Crystal & Case & Functional & Remark & log10 rate of the lowest-barrier H2 diffusion hop, in s⁻¹, charge state 0, T = 100 °C & log10 rate of the lowest-barrier H2 diffusion hop, in s⁻¹, charge state 0, T = 250 °C & log10 rate of the lowest-barrier H2 diffusion hop, in s⁻¹, charge state 0, T = 400 °C \\
\hline
an interstitial H2 molecule in amorphous InGaZnO4 (cooled at 270 K/ps) & mean over sites beside voids & DD-PBE0 + transition-state theory with r2SCAN prefactors & a learned potential made the glass; not checked against measurements & 2.9 & 5.6 & 7.1 \\